Within HSE, Al3CuIr2Ru2(10-10) [R-3m] (film 3.6 angstroms in thickness) (remark: doubtful: it includes the strain energy of another functional's geometry) is found to have a surface energy per unit area of 2.73 J/m².

Within HSE, GaIn6As7 [R3m] is found to have a computed widest band gap in the vicinity of the Fermi level of 0.348 eV and a computed E_LUMO − E_HOMO of 0.348 eV.

InZnMg3Ca2 [P-1] was studied in OFR2 (remark: doubtful: it includes the strain energy of another functional's geometry), where its E_form equals -0.22 eV/atom.

Within r²SCAN, Cs3H2F(1 1 0) [I4/mmm] (film 6.1 angstroms in thickness) is found to have a surface energy per unit area of 0.11 J/m².

The neutral V_Cu defect in CuNiRu2 [P4/mmm] (pure-element reservoirs, 36-atom supercell) was studied in r²SCAN, where its formation enthalpy equals 1.43 eV.

The neutral Hf_Co defect in CoHfSi [Pnma] (cell size N_atoms = 24) was studied in r²SCAN, where its density of states N(E) averaged over approximately EF ± 0.4 eV equals 0.631 states/eV per atom.

Within r²SCAN, AlAg2BO4(1 0 0) [I-4] (film 4.8 angstroms in thickness) is found to have a VBM depth below vacuum of 5.24 eV.

The neutral V_Ti defect in TaTi2ZrGe2 [P4mm] (cell size N_atoms = 24) was studied in r²SCAN, where its average outward displacement of the defect's nearest neighbors equals -0.091 angstrom and its largest atomic shift in the host crystal equals 0.215 angstrom.

The Pd_Co defect in AlCoSi [P21/m] (1-in-12 replacement) was studied in PET-OMat-S (machine-learned potential), where its energy of substitution equals 0.53 eV.

The Pt_Au defect in In2CuAuTe4 [I-4] (1-in-5 replacement) was studied in GGA-PBEsol, where its energy of substitution equals 0.39 eV.

A neutral Pd vacancy in CoPdSi [P4/nmm] (24-atom cell) was studied in r²SCAN, where its average outward displacement of the defect's nearest neighbors equals -0.019 angstrom and its largest atomic shift in the host crystal equals 0.048 angstrom.

Within HSEsol, Y substituting for Sc (next to 2 Cu and 10 Si) in Sc2CuSi3 [Fmmm] (1 in 12) is found to have a density of states N(E) averaged over approximately EF ± 0.4 eV of 0.259 states/eV per atom.

Within GGA-PBEsol, AuNa2Rb3Sb2(11-20) [R-3m] (film 11.5 angstroms in thickness) is found to have a computed energy gap of 0.47 eV.

Within HSE, HgCd4SeTe4(0 1 0) [Imm2] (film 11.4 angstroms in thickness) is found to have a surface energy per unit area of 0.26 J/m².

A neutral Pd-on-P antisite (4-fold site) in Ca2Pt2Pd2P3 [I-4m2] (36-atom cell, from the pure elements) was studied in OFR2 (remark: doubtful: it includes the strain energy of another functional's geometry), where its formation enthalpy equals 3.11 eV.

Within HSEsol, the (110) surface of RhCo2Al3 [P4/mmm] (4.1 Å film) (remark: doubtful) is found to have an E_vac − EF of 4.56 eV.